Formula; Case; Functional; Remark; Substitution energy [eV]
gamma2-Mn5Al8; Mg replacing Mn (next to 6 Al and 6 Mn), 1 in 10; HSE06; doubtful: it includes the strain energy of another functional's geometry; -0.10